Calculated properties

## a-InGaZnO4, In atom (with a share of the trapped electrons; neighbours O at 2.15, 2.18, 2.25 and 2.29 Å; nearest metal In at 2.82 Å; 4.57 Å from the defect) at interstitial H (charge -1; as a hydroxyl; nearest metals In at 2.5 Å, In at 2.5 Å, In at 2.6 Å, Zn at 2.9 Å and Ga at 3.1 Å)
DFT (r2SCAN) results
remark: not checked against measurements; a learned potential made the glass; metals trap two of the electrons, and in HSE06 such forms are almost never as stable as charge +1; includes a lasting rearrangement of the glass; without the cell's charged background, about 0.2 eV higher per unit of positive charge; with the core hole its sign may differ
initial-state In 1s binding-energy shift (relative to its element's mean in the defect-free film): 0.31 eV
initial-state In 1s binding-energy shift (relative to the same atom without the defect): 0.39 eV